A strontium vacancy (VSr) in alpha-NaFeO2-type SrHfN$_{2}$ (R-3m) (at the chemical potential limit most favorable to the defect) was studied in r2SCAN with HSE06 band edges, where its formation energy (E$_{F}$ = E$_{g}$/2) equals 2.12 eV.
Ti vacancy in Ba3Ti2O7 (Fmm2) (in the growth that favours it most) was studied in r2SCAN with HSE06 band edges (remark: further charges may be stable), where its formation energy at the VBM for charge state -4 equals 10.08 eV.
Within DFT-HSE06, vacancy-mediated oxygen self-diffusion in rutile GeO$_{2}$ (q = +2) (remark: not checked against measurements) is found to have a migration barrier for the third-shortest hop (2.87 Å) of 2.86 eV.
PbO (Fmm2) was studied in r2SCAN+rVV10, where its exfoliation energy equals 11.9 meV/Å^2, its exfoliation energy per atom equals 36 meV per atom and its exfoliation energy for a more favorable stacking order equals 22.7 meV/Å^2.
A tungsten-on-zirconium antisite defect (WZr) in orthorhombic Zr$_{2}$WO$_{4}$(PO$_{4}$)$_{2}$ was studied in r2SCAN with HSE06 band edges, where its number of unpaired electrons (q = +2) equals 0.00, its number of unpaired electrons (q = +1) equals 1, its number of unpaired electrons (q = 0) equals 2 and its number of unpaired electrons (q = -1) equals 3.
Within r2SCAN+U, Ba$_{2}$MnSbO$_{6}$ (I4/mmm) is found to have a distance between the nearest manganese and oxygen atoms of 1.95 angstrom, a distance between the nearest antimony and oxygen atoms of 1.95 angstrom and a distance between the nearest barium and oxygen atoms of 2.82 angstrom.
Within r2SCAN+rVV10, a configurationally random alloy of CdGeP$_{0.75}$As$_{1.25}$ (I-42d) is found to have a formation enthalpy of -0.14 eV atom⁻¹.
Within DFT-r2SCAN, the (112) face of Ni2W(CN)8 (I4/mcm) (outermost layer 2 C, subsurface 2 N, from the bulk band edges) is found to have an electron affinity (EA) of 4.45 eV.